A Ga atom (bonded to 5 O; 3.42 Å from the defect) at an O vacancy (charge +2; the missing O was bonded to 3 Ga; nearest metals Ga at 1.5 Å, Ga at 2.0 Å, Ga at 2.8 Å, Ga at 3.0 Å and Ga at 3.4 Å) in a-Ga-Zn-O (cation ratio Ga:Zn = 5:1) was studied in r2SCAN meta-GGA (remark: such values missed their lab check; a learned potential made the glass), where its quadrupole coupling C_Q of ⁷¹Ga equals 8.8 MHz and its field-gradient asymmetry η equals 0.40.
Within r2SCAN meta-GGA, a Ga atom (bonded to 5 O; 3.41 Å from the defect) at interstitial H (charge -1; as a hydroxyl; nearest metals In at 2.5 Å, Ga at 2.6 Å, Ga at 2.6 Å, In at 3.0 Å and Ga at 3.2 Å) in a-In-Ga-O (cation ratio In:Ga = 1:5) (remark: such values missed their lab check; a learned potential made the glass; metals trap two of the electrons, and in HSE06 such forms are almost never as stable as charge +1; the sign means little, as η is near 1) is found to have a quadrupole coupling C_Q of ⁷¹Ga of 15.9 MHz and a field-gradient asymmetry η of 0.91.
Within LAK on r2SCAN geometries, a Ga atom (bonded to 4 O; 3.03 Å from the defect) at interstitial H (charge +1; as a hydroxyl; nearest metals Ga at 2.4 Å, Zn at 2.5 Å, Ga at 2.6 Å, Ga at 3.0 Å and Ga at 3.1 Å) in a-Ga-Zn-O (cation ratio Ga:Zn = 2:1) (remark: such values missed their lab check; a learned potential made the glass; the sign means little, as η is near 1) is found to have a quadrupole coupling C_Q of ⁷¹Ga of 12.6 MHz.
Within HSE06 on r2SCAN geometries, a Ga atom (bonded to 5 O; 3.42 Å from the defect) at an O vacancy holding one H (charge -1; as H on metal; the missing O was bonded to 3 Ga; nearest metals Ga at 1.4 Å, Ga at 1.5 Å, Ga at 2.6 Å, Ga at 2.8 Å and Ga at 3.4 Å) in amorphous Ga$_{2}$O$_{3}$ (a-Ga$_{2}$O$_{3}$) (remark: such values missed their lab check; a learned potential made the glass; the structure isn't a minimum in HSE06; metals trap two of the electrons) is found to have a quadrupole coupling C_Q of ⁷¹Ga of -9.4 MHz.
A Ga atom (bonded to 5 O; 3.47 Å from the defect) at an O vacancy with two H 3.5 and 4.1 Å away (charge 0; as two H on metals; the missing O was bonded to 1 In and 2 Ga; the metals nearest to the vacant site are Ga at 2.0 Å, In at 2.0 Å, Ga at 2.3 Å, In at 3.0 Å and In at 3.5 Å) in a-In-Ga-O (cation ratio In:Ga = 1:2) was studied in r2SCAN meta-GGA (remark: such values missed their lab check; a learned potential made the glass), where its quadrupole coupling C_Q of ⁷¹Ga equals 14.2 MHz and its field-gradient asymmetry η equals 0.07.